Calculated properties

Crystal  Space group  System  Method  Remark  Result
YTiIr2Al  I-4m2  -  MACE-MPA-0 (machine-learned potential)  without LO-TO splitting  highest-frequency Γ mode without LO–TO splitting 326 1/cm
Al2TeSe4  #87  +2% biaxial strain in the (001) plane  r2SCAN  -  total energy per atom referenced to zero strain 2.042 meV/atom; average in-plane stress (σxx + σyy)/2 (tensile > 0) 0.622 GPa
Mg2BeHg3Se3Te3  #8  -  PET-MAD-S 1.6 (machine-learned potential)  -  GH 16.74 GPa; Hill-averaged Young's modulus 44.55 GPa; νH 0.330; longitudinal sound velocity vl (polycrystalline) 3.301 km/s; polycrystalline shear wave velocity 1.661 km/s; θD from elastic constants 180.2 K
BaPtCu4  #187  -  HISS+SOC  -  density of states within about 0.2 eV of the Fermi energy 0.262 states/eV per atom
Mg2Cd3Te5  #160  -2% biaxial strain in the (10-10) plane  HSE06  -  atomic volume 34 Å³ per atom
Sr2AuP  R3m  -  r2SCAN  -  conduction-band effective mass 0.40 m₀
Fe3Co4Ge2  P-3m1  -  r2SCAN  -  atomic volume 12 Å³ per atom
PbGe3Si  #44  -3% uniaxial strain along [010]  r2SCAN  -  cell length a 4.157 Å; lattice parameter b 4.014 Å; lattice parameter c 30.05 Å; D_calc 6.003 g/cc; average nearest-neighbor distance 2.495 Å; minimum distance from Ge to its nearest neighbors 2.423 Å
Mn3Zn2Al  #65  -  PBEsol  -  lowest optical phonon frequency at Γ (imaginary shown as negative) 144.7 1/cm
calcium magnesium oxide  #59  -  HSE06  -  calculated band gap Eg 5.9 eV
K3AgCl4  Cmmm  on the lattice of K3NaCl4  GW (G0W0@HSE06)  -  calculated band gap Eg 6.0 eV
Nb5Mo3  #123  at 4.5 GPa  PBEsol  -  density of states within about 0.2 eV of the Fermi energy 0.697 states/eV per atom
Ti3C2N  #164  +2.4% uniaxial strain along [1-100]  PBEsol  without LO-TO splitting  highest-frequency Γ mode without LO–TO splitting 687 1/cm
Ta2ZrTiN4  #65  -  HSE06  doubtful: it includes the strain energy of another functional's geometry  formation energy per atom -1.4 eV per atom
CaHOF  #160  -  PBEsol  -  atomic volume 13 Å³ per atom
Hg4As5P3  P1  -  SOGGA  doubtful: it includes the strain energy of another functional's geometry  alloy formation enthalpy from the Pna21 parent compounds HgP2 and HgAs2 24.68 meV/atom